r2SCAN+D3(BJ) predicts that a Sb atom occupying a Se lattice site (site 5 of 5) in ordered GaTe0.375Se0.625 in P3m1 (dopant: Sb, 6.67%) (remark: doubtful) has a net μ_spin per cell of 0.126 μ_B and a maximum spin magnetic moment on a single atom of 0.031 μ_B.